DFT results

We ran DFT-r2SCAN on N trapped at a vacancy of Al in ScAl₃ (space group Pm3̄m, #221) (remark: not checked against measurements) and found that its common logarithm of the vacancy content per matrix atom that puts half of the N in N–vacancy complexes at 100 °C is -9.9, its common logarithm of the vacancy content per matrix atom that puts half of the N in N–vacancy complexes at 400 °C is -5.8 and its common logarithm of the vacancy content per matrix atom that puts half of the N in N–vacancy complexes at 800 °C is -3.8.
We ran r2SCAN+rVV10 on rescaled r2SCAN geometries on N trapped at a vacancy in Cu (space group Fm-3m) (remark: not checked against measurements) and found that its common logarithm of the vacancy content per matrix atom that puts half of the N in N–vacancy complexes at 100 °C is -6.4, its common logarithm of the vacancy content per matrix atom that puts half of the N in N–vacancy complexes at 400 °C is -3.9 and its common logarithm of the vacancy content per matrix atom that puts half of the N in N–vacancy complexes at 800 °C is -2.8.
We ran DFT-r2SCAN on N trapped at a vacancy of Ti in AlTi (space group P4/mmm, #123) (remark: not checked against measurements; run without spin, though r2SCAN would give the crystal moments; a site further from the vacancy may bind it more) and found that its common logarithm of the vacancy content per matrix atom that puts half of the N in N–vacancy complexes at 100 °C is -1.5, its common logarithm of the vacancy content per matrix atom that puts half of the N in N–vacancy complexes at 400 °C is -1.3 and its common logarithm of the vacancy content per matrix atom that puts half of the N in N–vacancy complexes at 800 °C is -1.2.
When N trapped at a vacancy of Al in TiAl3 (space group I4/mmm) (the lowest of the inequivalent Al sites) is calculated with r2SCAN+rVV10 on rescaled r2SCAN geometries (remark: not checked against measurements), the common logarithm of the vacancy content per matrix atom that puts half of the N in N–vacancy complexes at 100 °C is -14.9, the common logarithm of the vacancy content per matrix atom that puts half of the N in N–vacancy complexes at 400 °C is -8.6 and the common logarithm of the vacancy content per matrix atom that puts half of the N in N–vacancy complexes at 800 °C is -5.7.